* amorphous In-Zn oxide (In:Zn = 5:1), O atom (bonded to 3 In and 1 Zn; 3.90 Å from the defect) at interstitial H (charge -1; as H on metal; nearest metals In at 1.8 Å, In at 2.3 Å, In at 2.5 Å, In at 3.1 Å and In at 3.1 Å): HSE06 on r2SCAN geometries (remark: such values missed their lab check; a learned potential made the glass; usually not the lowest form at this charge; includes a lasting rearrangement of the glass) NQCC C_Q for ¹⁷O 3.96 MHz